Simulation summary

HSE06-D3(BJ)//r2SCAN+rVV10 gives the etch step (*Ge)SiH3 + H(g) → *Ge• + SiH4(g) (H• breaking the last Si-Ge back bond, from the Si side; once the site has reacted with 2 H2) on Si0.5Ge0.5(100)-(2×1), with one H on each dimer atom (at a site where one Si atom starts bonded to H at 1.48, H at 1.48, H at 1.49, Ge at 2.39 Å, 1.22 nm² cell) (remark: this method missed its lab check on barriers; its electronic state is in doubt; no saddle was found; one random arrangement of the alloy; semilocal DFT tends to lower or remove radicals' barriers) an overall barrier (largest rise from any state to a later one, desorption included) of 0.36 eV.